1. clean C54-TiSi2(001), surface Ti atom (bonded to 8 Si, and to Cl of the adsorbate; level with the adsorbate-free surface's top heavy atom; one of 2 alike) beside intact adsorbed SiCl4, adsorbate coverage of 0.64 per nm²: r2SCAN+rVV10 (remark: the thin slab distorts; the surface is metastable, as it has a lower form; at best metastable, as a reacted form is lower) length of the shortest titanium–silicon bond 2.54 Å, length of the longest titanium–silicon bond 2.83 Å, length of the Ti-Cl bond to the adsorbed species 2.82 Å